First-principles data

We ran r2SCAN meta-GGA on an In atom (bonded to 5 O; 2.92 Å from the defect) at interstitial H (charge +1; as a hydroxyl; nearest metals Zn at 2.6 Å, In at 2.7 Å, Zn at 2.8 Å, In at 2.9 Å and In at 3.2 Å) in a-In-Zn-O (cation ratio In:Zn = 5:1) (remark: such values missed their lab check, which had only other elements; a learned potential made the glass) and found that its ¹¹⁵In NMR quadrupolar coupling parameter C_Q is -137 MHz and its asymmetry η$_Q$ of the quadrupole coupling tensor is 0.89.
We ran HSE06 on r2SCAN geometries on an In atom (bonded to 6 O; 2.96 Å from the defect) at an O vacancy holding two H (charge +2; as one H on metal and a hydroxyl; the missing O was bonded to 1 In and 2 Ga; nearest metals Ga at 1.7 Å, Ga at 2.2 Å, In at 2.4 Å, In at 3.2 Å and Ga at 3.4 Å) in a-In-Ga-O (cation ratio In:Ga = 3:1) (remark: such values missed their lab check, which had only other elements; a learned potential made the glass; includes a lasting rearrangement of the glass) and found that its ¹¹⁵In NMR quadrupolar coupling parameter C_Q is 226 MHz.
When an In atom (bonded to 6 O at 2.04 to 2.57 Å) in amorphous In-Ga-Zn oxide (In:Ga:Zn = 5:1:6) (defect-free, quenched sample 4) is calculated with HSE06 on r2SCAN geometries (remark: such values missed their lab check, which had only other elements; a learned potential made the glass), the ¹¹⁵In NMR quadrupolar coupling parameter C_Q is -390 MHz.
We ran LAK on r2SCAN geometries on an In atom (bonded to 5 O at 2.04 to 2.21 Å) in amorphous mixed oxide of indium, gallium and zinc in the atomic proportions 3:1:2 (undefected host, quenched structure no. 3) (remark: such values missed their lab check, which had only other elements; a learned potential made the glass; the sign means little, as η is near 1) and found that its ¹¹⁵In NMR quadrupolar coupling parameter C_Q is -279 MHz.
When an In atom (bonded to 6 O at 2.06 to 2.43 Å) in amorphous mixed oxide of indium, gallium and zinc in the atomic proportions 1:3:2 (undefected host, quenched structure no. 4) is calculated with HSE06 on r2SCAN geometries (remark: such values missed their lab check, which had only other elements; a learned potential made the glass), the ¹¹⁵In NMR quadrupolar coupling parameter C_Q is -288 MHz.
When an In atom (bonded to 6 O at 2.09 to 2.43 Å) in amorphous In-Ga-Zn oxide (In:Ga:Zn = 10:1:1) (defect-free, quenched sample 2) is calculated with r2SCAN with semicore states (remark: such values missed their lab check, which had only other elements; a learned potential made the glass), the ¹¹⁵In NMR quadrupolar coupling parameter C_Q is 199 MHz.
When an In atom (bonded to 6 O; 3.92 Å from the defect) at an O vacancy (charge +2; the missing O was bonded to 1 In and 3 Zn; nearest metals Zn at 2.0 Å, In at 2.2 Å, Zn at 2.4 Å, Zn at 2.7 Å and Zn at 3.3 Å) in amorphous InGaZnO4 is calculated with HSE06 on r2SCAN geometries (remark: such values missed their lab check, which had only other elements; a learned potential made the glass; includes a lasting rearrangement of the glass), the ¹¹⁵In NMR quadrupolar coupling parameter C_Q is -130 MHz.
When an In atom (bonded to 6 O; 3.80 Å from the defect) at an O vacancy holding one H (charge +1; as H on metal; the missing O was bonded to 2 In and 2 Zn; nearest metals Zn at 2.0 Å, In at 2.2 Å, In at 2.2 Å, Zn at 2.5 Å and Zn at 3.5 Å) in amorphous mixed oxide of indium, gallium and zinc in the atomic proportions 2:1:1 is calculated with HSE06 on r2SCAN geometries (remark: such values missed their lab check, which had only other elements; a learned potential made the glass), the ¹¹⁵In NMR quadrupolar coupling parameter C_Q is -98 MHz.
We ran r2SCAN meta-GGA on an In atom (bonded to 6 O; 3.95 Å from the defect) at interstitial H (charge -1; as H on metal; nearest metals In at 1.9 Å, Zn at 2.0 Å, In at 2.0 Å, Ga at 3.2 Å and In at 3.5 Å) in amorphous In-Ga-Zn oxide (In:Ga:Zn = 4:1:1) (remark: such values missed their lab check, which had only other elements; a learned potential made the glass; usually not the lowest form at this charge) and found that its ¹¹⁵In NMR quadrupolar coupling parameter C_Q is 173 MHz and its asymmetry η$_Q$ of the quadrupole coupling tensor is 0.26.
We ran HSE06 on r2SCAN geometries on an In atom (bonded to 5 O; 3.31 Å from the defect) at an O vacancy (charge +2; the missing O was bonded to 2 In, 1 Ga and 1 Zn; nearest metals Zn at 2.5 Å, In at 2.8 Å, Ga at 2.8 Å, In at 3.3 Å and In at 3.5 Å) in amorphous mixed oxide of indium, gallium and zinc in the atomic proportions 3:2:1 (remark: such values missed their lab check, which had only other elements; a learned potential made the glass; includes a lasting rearrangement of the glass) and found that its ¹¹⁵In NMR quadrupolar coupling parameter C_Q is 212 MHz.
When an In atom (bonded to 5 O at 2.04 to 2.26 Å) in amorphous mixed oxide of indium, gallium and zinc in the atomic proportions 1:1:4 (undefected host, quenched structure no. 2) is calculated with HSE06 on r2SCAN geometries (remark: such values missed their lab check, which had only other elements; a learned potential made the glass), the ¹¹⁵In NMR quadrupolar coupling parameter C_Q is -274 MHz.
We ran LAK on r2SCAN geometries on an In atom (bonded to 5 O; 3.42 Å from the defect) at an O vacancy holding one H (charge +1; as H on metal; the missing O was bonded to 1 In and 2 Ga; nearest metals Ga at 1.7 Å, Ga at 1.9 Å, In at 2.2 Å, Ga at 3.4 Å and In at 3.4 Å) in amorphous mixed oxide of indium, gallium and zinc in the atomic proportions 1:4:1 (remark: such values missed their lab check, which had only other elements; a learned potential made the glass) and found that its ¹¹⁵In NMR quadrupolar coupling parameter C_Q is 251 MHz.
We ran LAK on r2SCAN geometries on an In atom (bonded to 6 O; 3.99 Å from the defect) at an O vacancy (charge 0; the missing O was bonded to 1 Ga and 3 Zn; nearest metals Ga at 1.4 Å, Zn at 1.7 Å, Zn at 2.0 Å, Zn at 2.2 Å and In at 2.9 Å) in amorphous mixed oxide of indium, gallium and zinc in the atomic proportions 1:1:2 (remark: such values missed their lab check, which had only other elements; a learned potential made the glass) and found that its ¹¹⁵In NMR quadrupolar coupling parameter C_Q is -125 MHz.
When an In atom (bonded to 6 O at 2.14 to 2.30 Å) in amorphous In$_2$O$_3$ (undefected host, quenched structure no. 2) is calculated with r2SCAN meta-GGA (remark: such values missed their lab check, which had only other elements; a learned potential made the glass), the ¹¹⁵In NMR quadrupolar coupling parameter C_Q is -143 MHz and the asymmetry η$_Q$ of the quadrupole coupling tensor is 0.78.
When an In atom (bonded to 6 O; 3.31 Å from the defect) at an O vacancy holding two H (charge 0; as two H on metals; the missing O was bonded to 2 In, 1 Ga and 1 Zn; nearest metals Zn at 1.9 Å, In at 2.2 Å, Ga at 2.3 Å, In at 2.6 Å and Zn at 3.1 Å) in amorphous In-Ga-Zn oxide (In:Ga:Zn = 2:1:2) is calculated with LAK on r2SCAN geometries (remark: such values missed their lab check, which had only other elements; a learned potential made the glass; includes a lasting rearrangement of the glass), the ¹¹⁵In NMR quadrupolar coupling parameter C_Q is -137 MHz.
We ran HSE06 on r2SCAN geometries on an In atom (bonded to 5 O; to 6 O without the defect; 2.22 Å from the defect) at an O vacancy (charge 0; the missing O was bonded to 3 In; nearest metals In at 1.6 Å, In at 2.0 Å, In at 2.2 Å, Ga at 3.0 Å and Zn at 3.2 Å) in amorphous mixed oxide of indium, gallium and zinc in the atomic proportions 4:2:3 (remark: such values missed their lab check, which had only other elements; a learned potential made the glass) and found that its ¹¹⁵In NMR quadrupolar coupling parameter C_Q is -311 MHz.
When an In atom (bonded to 6 O; 3.44 Å from the defect) at interstitial H (charge +1; as a hydroxyl; nearest metals Ga at 2.5 Å, Ga at 2.6 Å, In at 2.7 Å, In at 3.0 Å and In at 3.0 Å) in a-In-Ga-O (cation ratio In:Ga = 1:1) is calculated with LAK on r2SCAN geometries (remark: such values missed their lab check, which had only other elements; a learned potential made the glass), the ¹¹⁵In NMR quadrupolar coupling parameter C_Q is -110 MHz.